Computed values

Formula; System; Theory; Remark; Segregation energy at the most stable site, relative to a substitutional site in bulk Mo (negative = favorable segregation) [eV]
Mg at the Σ11 symmetric tilt grain boundary of bcc Mo with boundary plane (113) and tilt axis [1-10]; one solute atom per 0.99 nm²; RPBE; the same calculation in r2SCAN missed its lab check; -1.11
manganese segregated at the Mo(110)∥TiN(001) coincidence interface; one solute atom per 0.84 nm², matched at 12:10 surface cells, rotated by 26.2°, TiN strained by -1.9% and -4.1%; r2SCAN; "not checked against measurements; an idealized interface, with no sites tried inside the TiN"; -0.40